| Formula | Symmetry | Method | Remark | top zone-centre optical mode [cm-1] |
|---|---|---|---|---|
| NaAg3ZrSe4 | P-43m | PET-OMAD-S (machine-learned potential) | without LO-TO splitting | 272 |